{"compound": "amorphous multicomponent oxide with In, Ga and Zn cations in a mole ratio of 3:2:1", "system": "O atom (neighbours Ga at 1.87 Å (which has 4 O), In at 2.18 Å (6 O), In at 2.28 Å (6 O), In at 2.31 Å (6 O)), defect-free, quenched sample 5", "method": "LAK ΔSCF on r2SCAN geometries", "remark": "not checked against measurements; a learned potential made the glass", "oxygen 1s core-level binding energy minus its mean value in the film without defects [eV]": 0.06}
{"compound": "gaseous sulfuryl chloride (SO2Cl2)", "system": "O atom (bonded to S; one of 2 alike), isolated molecule", "method": "all-electron r2SCAN ΔSCF on r2SCAN+rVV10 geometries", "XPS chemical shift of O 1s vs. O bonded to 2 H in H2O(g) [eV]": -0.40}
{"compound": "monoclinic HfO2(010) between Mo(110) electrodes with 5.6 more O per nm²", "system": "O atom (bonded to 1 Ti at 1.92 Å, 1 Mo at 2.01 Å and 1 Hf at 2.05 Å; bonded to the added Ti; 1.9 Å into the monoclinic HfO2(010) from the electrode's outer plane) at Ti on Hf's site (3.2 Å into the monoclinic HfO2(010) from the electrode's outer plane) in a stack", "method": "r2SCAN ΔSCF", "remark": "atoms' shifts narrowly missed their lab check; one small model of the interface; the shift's zero is unsure by a few tenths of an eV", "O 1s core-level binding-energy shift ΔEB from the mean peak position 3 to 5.5 Å from the metal in monoclinic HfO2(010) with the defect absent [eV]": -1.02}
{"compound": "indium zinc oxide (amorphous, 1 In per 5 Zn)", "system": "O atom (neighbours Zn at 1.91 Å (which has 4 O), Zn at 1.96 Å (3 O), Zn at 2.03 Å (4 O), In at 2.16 Å (5 O); 2.51 Å from the defect) at an O vacancy (charge 0; the missing O was bonded to 1 In and 3 Zn; nearest metals Zn at 1.7 Å, Zn at 1.7 Å, Zn at 1.7 Å, In at 2.5 Å and In at 3.4 Å)", "method": "r2SCAN ΔSCF", "remark": "not checked against measurements; a learned potential made the glass", "oxygen 1s core-level binding energy minus its mean value in the film without defects [eV]": -0.06}